formula	symmetry	system	theory	remark	result
C-doped 2H-WS$_2$ (P63/mmc) with 2.08% of S sites substituted (7.7×10²⁰ cm⁻³)	-	bulk layered crystal, periodic array of neutral dopants, at the undoped r2SCAN+rVV10 lattice, no spin-orbit coupling	TASK on r2SCAN+rVV10 geometries	not checked against measurements; one dopant per cell can't show mixed charge states	number of free charge carriers in the host bands per impurity atom 0.00
bixbyite yttrium(III) oxide	-	Ge at the Y position adjacent to the O self-interstitial, charge +2, spin 1/2, on the Y site with 6 O at a mean 2.28 Å, about C1 symmetry	PBEsol on HSE06 geometries	-	total net spin on germanium atoms 0.00 electrons; total net spin on oxygen atoms 1.02 electrons; total net spin on yttrium atoms -0.02 electrons
bare CoSi2(111), ending in a Si-Co-Si trilayer	-	ordered monolayer of the phosphonic acid C8H19O3P (R-PO(OH)2 → RPO3H* + ½ H2, R = octyl), 3.28 molecules per nm², 2 per cell	BEEF-vdW on rev-vdW-DF2 geometries	not checked against measurements	bare-surface work function Φ$_0$ 5.37 eV
wurtzite gallium(III) nitride	P6$_3$mc	Be at the Ga position adjacent to a Ga vacancy defect, charge -2, spin 1, about C1 symmetry, nucleus: N with 3 Ga at 1.92 to 1.93 Å, 3.63 Å from the atom with the most spin	HSE06	-	site-projected net spin of p character (PAW sphere) 0.538 electrons
monoclinic hafnium dioxide	P2$_1$/c	Sr at the Hf position adjacent to a Li interstitial, charge 0, spin 1/2, about C1 symmetry, nucleus: Hf with 7 O at 1.96 to 2.26 Å, 2.26 Å from the atom with the most spin	HSE06	this charge is never the stable one	net spin within the atom's Voronoi cell -0.013 electrons; site-projected net spin of s character (PAW sphere) -0.001 electrons; site-projected net spin of p character (PAW sphere) -0.001 electrons; d-orbital spin population in the atom's PAW sphere -0.012 electrons
adsorbed CH$_3$CH$_2$O on the rhodium (111) surface already bearing 1.9 methylcyclopentadienyl groups per square nanometer	-	1.57 nm² cell	rev-vdW-DF2	this method missed its lab check on clean surfaces	reaction energy to form it from the gases CH$_4$, H$_2$O and H$_2$ 1.37 eV
indium gallium zinc oxide	P2/m	N at the O position adjacent to a H interstitial, with its cations ordered, on the O site with 2 Ga + 2 Zn neighbours at a mean 2.03 Å, net spin 1 μB at charge +1 and 0 μB at charge 0, in a metastable form at charge +1	HISS	one charge is never the lowest (negative U); the pair isn't bound at some charges; such values missed their lab check	E$_{rel}$ (q = +1, from the q = 0 geometry) 1.23 eV; Huang–Rhys factor on the q = +1 potential energy surface, starting from the q = 0 structure 35; ħω_eff, charge state q = +1, along the +1/0 configuration coordinate 31 meV; E$_{rel}$ (q = 0, from the q = +1 geometry) 1.72 eV; Huang–Rhys factor on the q = 0 potential energy surface, starting from the q = +1 structure 42; ħω_eff, charge state q = 0, along the +1/0 configuration coordinate 38 meV
BN	F-43m	S migration by the vacancy mechanism, path: the lowest for long-range travel, on N's site, paired with a vacancy of N, charge +2	HSE06	the pair may not be bound; not checked against measurements	lowest principal value of the migration dipole tensor, P$_{saddle}$ − ⟨P$_{ground}$⟩ with the ground state averaged over its orientations (positive when it dilates the lattice) -11.8 eV; intermediate principal value of the saddle-point elastic dipole tensor relative to the orientation-averaged ground state (positive = expansive) 0.7 eV; highest principal value of the activation elastic dipole tensor (saddle point minus orientation-averaged ground state, positive for expansion) 36.1 eV
alpha-aluminium oxide	-	S at the O position, charge +4, S relaxed off the site, like an interstitial beside a vacancy, no free-carrier scattering, 1e20 defects/cm³	r2SCAN + T-matrix and Boltzmann transport	this method missed its lab check on dopants that give free carriers; the defect's scattering is probably a little low	avg. phonon-defect relaxation rate 1/τ$_{def}$ (f = 2 THz) 4.2 ns⁻¹; avg. phonon-defect relaxation rate 1/τ$_{def}$ (f = 3 THz) 27 ns⁻¹; avg. phonon-defect relaxation rate 1/τ$_{def}$ (f = 4 THz) 180 ns⁻¹; avg. phonon-defect relaxation rate 1/τ$_{def}$ (f = 6 THz) 330 ns⁻¹; avg. phonon-defect relaxation rate 1/τ$_{def}$ (f = 8 THz) 310 ns⁻¹; avg. phonon-defect relaxation rate 1/τ$_{def}$ (f = 12 THz) 290 ns⁻¹
In-Ga-Zn oxide (amorphous, 2:1:1 metal atomic ratio)	-	O atom (bonded to 3 In and 1 Ga; 2.63 Å from the defect) at an O vacancy (charge +2; the missing O was bonded to 3 In and 1 Ga; nearest metals In at 2.2 Å, In at 2.3 Å, Ga at 2.4 Å, In at 2.5 Å and In at 3.3 Å)	r2SCAN	such values missed their lab check; a learned potential made the glass	¹⁷O quadrupolar coupling constant C_Q -2.85 MHz; EFG tensor asymmetry 0.83
monoclinic ZrO2	P21/c	Cl on O's site next to interstitial H, charge +1, spin 1/2, on the O site with 3 Zr at a mean 2.09 Å, about C1 symmetry, nucleus: Zr with 6 O at 2.11 to 2.27 Å and 1 Cl at 2.44 Å, with the most spin	HSE06	hardly checked against measurements for such a metal; this charge is never the stable one; much of the isotropic part may be the PAW potential's error; the isotropic part is numerically unsure by about 3 MHz; the orbital term is left out, and may be large; the isotropic part lacks core polarization	smallest-magnitude principal value of the ⁹¹Zr hyperfine tensor 61.0 MHz; ⁹¹Zr hyperfine interaction tensor eigenvalue of second-largest magnitude 80.0 MHz; ⁹¹Zr principal hyperfine coupling constant of largest magnitude 109 MHz
Mo$_3$Al	Pm-3n	Au diffusion via vacancies, on Mo's site, paired with a vacancy of Mo	RPBE on r2SCAN geometries	the same calculation in r2SCAN missed its lab check; an upper bound	activation energy for diffusion with a frozen-in vacancy concentration 2.08 eV
solid Bi2(Et)4Te	-	molecular crystal, space group P43212, 4 formula units per primitive cell	r2SCAN+rVV10//rev-vdW-DF2	the same calculation in rev-vdW-DF2 missed its lab check on differences between like compounds	sublimation energy at 0 K without ZPE 139.5 kJ/mol; enthalpy change on sublimation at 298 K 136.0 kJ/mol
the aqueous cleavage of the Si-H bond of Si(SiH3)(OH)2-H (a cluster model of silicon) by OH⁻ with N(CH3)4⁺	-	3 further explicit waters, etchant at 1 mol/L, its parts already together, associative path	LC-ωPBE-D3(BJ)/SMD//B3LYP-D4	this method missed its lab check	G(reactant complex) − G(separated reactants) at 25 °C -10.6 kJ/mol; G(adduct intermediate) − G(separated reactants) at 25 °C 12.4 kJ/mol; G(TS2) − G(separated reactants) for the Si–H bond-breaking and H-transfer step at 25 °C 34.4 kJ/mol; Gibbs free energy change from the separated reactants to the product complex at 25 °C -102.7 kJ/mol
a shorted capacitor of polar (Pca21) Hf0.5Zr0.5O2 (001) between O-ended IrO2(100) electrodes	-	10 cation planes thick, ordered alloy, rutile IrO2 strained to fit the film, abrupt single-domain model, polarization counted from cubic fluorite, planes counted from the interface that the polarization points away from	r2SCAN+rVV10	not checked against measurements; the film became distorted at an interface	g(E$_F$) for cation layer 7 1.3e-05 per eV per cation; g(E$_F$) for cation layer 8 0.00016 per eV per cation; g(E$_F$) for cation layer 9 0.0027 per eV per cation; g(E$_F$) for cation layer 10 0.047 per eV per cation
vapor-phase ligand metathesis of AlH(CH$_3$)$_2$ with SiF$_4$ giving AlH(CH$_3$)F and SiF$_3$CH$_3$	-	-	transition-state theory with Eckart tunneling on ωB97M-V//ωB97X-D3(BJ)	not checked against measurements	common logarithm of the high-pressure limiting rate coefficient in cm³ molecule⁻¹ s⁻¹ at 100 °C -19.3; common logarithm of the high-pressure limiting rate coefficient in cm³ molecule⁻¹ s⁻¹ at 200 °C -18.3; common logarithm of the high-pressure limiting rate coefficient in cm³ molecule⁻¹ s⁻¹ at 300 °C -17.6; common logarithm of the high-pressure limiting rate coefficient in cm³ molecule⁻¹ s⁻¹ at 400 °C -17.1